Simulation summary

* strontium stannate (space group R3̄): PBEsol (remark: without LO-TO splitting) highest zone-center phonon frequency 594 cm-1
* molybdenum tin sulfide MoSnS₄ (space group I4̄): PBEsol (remark: without LO-TO splitting) highest zone-center phonon frequency 434 cm-1
* Sc5Ga3N8 (space group P4mm): r2SCAN (remark: without LO-TO splitting) highest zone-center phonon frequency 737 cm-1
* Zr3InC (space group Pm-3m): HSE06 (remark: without LO-TO splitting) highest zone-center phonon frequency 573 cm-1
* Al3N2As (space group P3m1): MACE-MPA-0 (machine-learned potential) (remark: without LO-TO splitting) highest zone-center phonon frequency 771 cm-1
* ordered K₂Si₀.₅Ge₀.₅P₂ (space group I222), +2% uniaxial strain along [001]: r2SCAN (remark: without LO-TO splitting) highest zone-center phonon frequency 445 cm-1
* NbIrCo intermetallic (space group P6₃/mmc), +3.6% uniaxial strain along [11-20], other dimensions held: r2SCAN (remark: without LO-TO splitting) highest zone-center phonon frequency 231 cm-1
* SrMgCu₂Zn₂ intermetallic (space group P3̄m1): HSE06 (remark: without LO-TO splitting) highest zone-center phonon frequency 238 cm-1